Simulation summary

formula & space group & theory & remark & energy of formation [eV per atom] \\
\hline
Ba$_4$Ir$_2$O$_9$ & P$\bar{3}$m1, no. 164 & LDA & doubtful: it includes the strain energy of another functional's geometry & -2.31 \\
Sr$_2$SbBr & I4$_1$/amd, no. 141 & PET-MAD-S 1.6 (machine-learned potential) & - & -1.79 \\